Calculated properties

Within r²SCAN, the recoil ejection of H2O from the surface of (101) surface of α-cristobalite SiO2 bearing 4.9 single silanols per nm², with 0.6 HCl per nm² added (outward-normal kick to the whole H2O, not covalently bound, O 0.34 Å below the topmost atom, 1.63 nm² surface cell at 0 K) is found to have a mean O-H bond length within the group before the kick of 0.96 Å, a O-H distance at its nearest contact with the surface (before the kick) of 1.71 Å, a sum of Bader charges over the group's atoms prior to recoil of 0.02 e and a pre-kick Bader charge of the kicked O of -1.39 e.